First-principles data

[DFT (PBEsol)] triclinic ordered Ta0.5Nb1.5O5 (space group P1, no. 1): hole mass (harmonic mean over directions) = 4.273 m_e, energy of mixing from Nb2O5 and Ta2O5 in the C2/c structure = 0.728 meV/atom
[HSE06 hybrid DFT] cubic hafnium silicate (space group F-43m, no. 216), (110) surface, 11.7 Å thick layer: ionization energy = 6.37 eV
[r2SCAN meta-GGA] monoclinic AgIn (space group C2/m, no. 12): density of states within about 0.2 eV of the Fermi level = 0.305 states/eV per atom, mean Fermi velocity = 12.68 10⁵ m/s
[HSE06 hybrid DFT] trigonal ordered Cd0.5Zn0.5S (space group P3m1, no. 156), sulfur-site arsenic (site 1 of 6), dopant: As, 5.56% (remark: doubtful): net spin moment of the cell = 0.000 μB, largest spin moment on one atom = 0.000 μB
[revPBE+D3(BJ)] gallium selenide, neutral selenium vacancy in a sheet, 36-atom supercell, Se-rich conditions (remark: doubtful: it includes the strain energy of another functional's geometry): formation energy = 2.71 eV
[DFT (PBEsol)] tetragonal ordered Mg0.5Zn0.5O (space group P4/mmm, no. 123), (110) surface, 10.7 Å thick layer: ionization energy = 4.70 eV
[DFT (PBE)] GdEuO2 (space group R3m), (11-20) surface, 7.7 Å film: electron affinity = 2.34 eV
[HSE06@PBE] monoclinic CsSbS2 (space group P21/c, no. 14): calculated widest gap near the Fermi level = 2.457 eV, calculated gap between filled and empty levels = 2.457 eV
[AM05] Hf4Co7Ge6 (space group Im-3m), Ti substituting for Hf, 12.5% Ti: density of states within about 0.4 eV of the Fermi level = 0.476 states/eV per atom
[HSE06@PBE] trigonal SnSSe (space group P-3m1, no. 164), 2D form, thickness 1 layer (remark: doubtful): ionization energy = 6.77 eV
[DFT-LDA] 2H-tin disulfide, 2D form, thickness 1 layer: mean electron effective mass = 0.37 m_e
[RPBE] monoclinic gallium niobate (space group C2/m, no. 12), (100) surface, 11.9 Å thick layer: ionization energy = 7.53 eV
[DFT (PBEsol)] B2 LiPd, (110) surface, 8.3 Å thick layer: calculated band gap = 0.00 eV
[DFT (PBEsol)] triclinic Al3InGa2As6 (space group P1, no. 1): hole mass (harmonic mean over directions) = 0.149 m_e, energy of mixing from In2GaAs3 and Al2GaAs3 in the Cc structure = 3.841 meV/atom
[PBEsol0] rhombohedral ordered Sn0.2Si0.8C (space group R3m, no. 160): calculated band gap = 2.60 eV
[DFT (PBEsol)] monoclinic ordered Ge0.2Si0.8 (space group C2/m, no. 12) (remark: doubtful: it includes the strain energy of another functional's geometry): formation energy = 0.01 eV/atom